DFT results

crystal & case & method & remark & reaction Gibbs energy Δ$_r$G at 25 °C [kJ/mol] \\
\hline
the aqueous reaction H3PO4 + [Si(OH)3(OAl(OH)3)]⁻ → Si(OH)3(OP(O)(OH)2) + [Al(OH)4]⁻ & undissociated molecules at 1 mol/L in pure water, no explicit solvent & PBE0-D3(BJ)/SMD//B3LYP-D4 & checked against only a few measurements & 32.4 \\